First-principles data

compound; space group; system; functional; remark; result
CHCHCCHCH* → CHCHCCH* + CH* on Ir(100); -; -; rev-vdW-DF2; this method missed its lab check; activation barrier from the adsorbed reactant 1.41 eV
fluorinated wurtzite ZnO(10-10) with 11.9 F per nm²; -; "Cl atom (in Cl3Zr; bonded to Zr) of reacted ZrCl4 (split into Cl3F2Zr (with F2 from the slab, on O and Zn) and Cl (on Zn)), coverage 0.75 per nm²"; PBEsol ΔSCF on r²SCAN+rVV10 geometries; "not checked against measurements; the surface is metastable, as it has a lower form; other products may be lower"; core-level Cl 2p3/2 binding-energy shift (relative to Cl bonded to Zr in gaseous ZrCl4) -0.94 eV
amorphous InZnO_x (In/Zn = 2/1); -; "O atom (of a hydroxyl; neighbours In at 2.28 Å (which has 6 O), In at 2.36 Å (6 O), In at 2.53 Å (4 O); H at 0.995 Å; 0.99 Å from the defect) at interstitial H (charge -1; as a hydroxyl; nearest metals In at 2.4 Å, In at 2.7 Å, In at 2.7 Å, In at 2.8 Å and Zn at 2.8 Å)"; r²SCAN ΔSCF; "a learned potential made the glass; the structure isn't a minimum in HSE06; it may ionize in a larger cell; metals trap two of the electrons, and in HSE06 such forms are almost never as stable as charge +1; without the cell's charged background, about 0.2 eV higher per unit of positive charge"; core-level O 1s binding-energy shift (relative to its element's mean in the defect-free film) 0.56 eV
a-In–Ga–Zn–O with cation ratio In:Ga:Zn = 3:1:1; -; "H atom (of a hydroxyl; nearest O at 0.994 and 1.65 Å; its O has In at 2.18 Å (which has 6 O), In at 2.21 Å (6 O), In at 2.44 Å (6 O)) at interstitial H (charge +1; as a hydroxyl; nearest metals Zn at 2.2 Å, In at 2.4 Å, In at 2.6 Å, Ga at 2.6 Å and In at 2.9 Å)"; LAK on r²SCAN geometries; "such values missed their lab check, which had only other elements; a learned potential made the glass"; "quadrupole coupling C_Q of ²H 0.197 MHz; field-gradient asymmetry η 0.13"
amorphous SiO2 with a free OH density of 1.4 nm⁻²; -; etch step (*O)3Si(OH) + H2O(g) → (*O)2Si(OH)2 + *OH (H2O breaking the Si-O back bond), at the Si that starts bonded to O at 1.62, O at 1.63, O at 1.65 and O at 1.66 Å, whose 1.66 Å bond breaks, 1.45 nm² cell; transition-state theory on HSE06-D3(BJ)//r²SCAN+rVV10 with a ωB97M-V cluster correction; "r2SCAN+rVV10 missed its lab check on barriers; one patch of a glass that a learned potential made; one site of one small amorphous model; the surface is metastable, as it has a lower form"; "log10 of the rate of crossing the barrier in s⁻¹ (from the gas at 1 Torr, per free site, 250 °C) 2.1; log10 of the rate of crossing the barrier in s⁻¹ (from the gas at 1 Torr, per free site, 600 °C) 2.1; log10 of the rate constant of crossing the barrier in s⁻¹ (from the adsorbed state, 25 °C) 1.9; log10 of the rate constant of crossing the barrier in s⁻¹ (from the adsorbed state, 250 °C) 6.2; log10 of the rate constant of crossing the barrier in s⁻¹ (from the adsorbed state, 600 °C) 8.5"
wurtzite CdSe, space group P6₃mc (No. 186), doped with Al at 1.39% of the Cd sites (2.4×10^20 cm^-3); -; periodic array of neutral dopants, at the undoped r2SCAN+rVV10 lattice; r2SCAN; not checked against measurements; "mean linear lattice strain if the cell were freed -0.021 %; lattice strain along c if the cell were freed 0.037 %; lattice strain perpendicular to c if the cell were freed -0.050 %; linear lattice strain per dopant density -0.87 Å³; theoretical change in the band gap from the dopants' lattice strain alone 0.000 eV"
OH-terminated m-HfO2(-111) (terminal OH: 2.3 nm⁻², bridging OH: 2.3 nm⁻²); -; "surface Hf atom (bonded to 6 O, and to N of the adsorbate; 1.5 Å below the adsorbate-free surface's top heavy atom; one of 2 alike) beside intact adsorbed Al(NMe2)3, coverage 0.76 per nm²"; r²SCAN on r²SCAN+rVV10 geometries; -; Bader charge of Hf (ground state) 2.66 e
gas-phase protolysis Ni(CH2CHCH2)Cp + CH3CH(CH3)OH → Ni(CH3CH(CH3)O)Cp + CH3CHCH2; -; -; PBE0-D3(BJ)//ωB97X-D3(BJ); the same calculation in ωB97M-V missed its lab check on activation energies; activation enthalpy at 298 K (from separated reactants, triplet path) 46.1 kJ/mol
cristobalite-like GeSe2; I-42d, tetragonal; Pt_i center; r²SCAN+rVV10 with HSE06 band edges; a lower state may be missing; "zero phonon line (hole capture at charge -2) 1.67 eV; relaxation energy (hole capture at charge -2) 0.45 eV; mean phonon energy (hole capture at charge -2) 17 meV; lower bound on the Huang Rhys factor (hole capture at charge -2) 26.3; classical barrier to nonradiative capture (hole capture at charge -2) 0.83 eV; emission width at 300 K (hole capture at charge -2) 0.37 eV"
clean MgO(100); -; one impact of a neutral 50 eV Ar atom, incident along the normal, aimed at a point 0.1 Å from the middle of the widest gap between the top atoms, on a line that passes 1.40 Å from O at the top and 1.45 Å from Mg at the top, slab at 0 K; RPBE molecular dynamics; "not checked against measurements; one trajectory, not a mean"; number of the slab's bonds left broken (between the atoms that remain, after relaxing) 0.00
Ge interface diffusion at the Cu(111) ∥ TaN(0001) CSL interface (WC-type TaN, N termination); -; matched at 4:3 surface cells, rotated by 30°, TaN strained by -0.6% and -0.6%; RPBE; "the same calculation in r2SCAN missed its lab check; an idealized interface"; "energy of the substitutional Ge above the most stable state of Ge there 0.00 eV; energy of the pair of substitutional Ge and a vacancy on Cu sites above the most stable state of Ge there 0.12 eV"
amorphous Ga-Zn oxide (Ga:Zn = 1:5); -; O atom (bonded to 1 Ga and 2 Zn at 1.83 to 2.00 Å), defect-free, quenched sample 4; HSE06 on r²SCAN geometries; "such values missed their lab check; a learned potential made the glass"; quadrupole coupling C_Q of ¹⁷O 4.28 MHz